Computed values

| Crystal | System | Theory | Remark | Result |
|---|---|---|---|---|
| one Sr atom on free-standing monolayer 1H-WS2 with one S vacancy in the upper face | - | rev-vdW-DF2 on r2SCAN+rVV10 geometries | not checked against measurements; assumes that the spin changes freely | barrier to pass through the sheet from where it lands (from above) 9.92 eV; barrier to pass through the sheet from where it lands (from below) 8.53 eV |
| adsorbed HI on clean TiN(100) | coverage 0.86 per nm², reacted: split into I (on Ti) and H (on Ti), 1 I-H bond opened | rev-vdW-DF2 | the same calculation in r2SCAN+rVV10 missed its lab check; other products may be lower | reactive adsorption energy from the gas (negative if exothermic) -1.53 eV |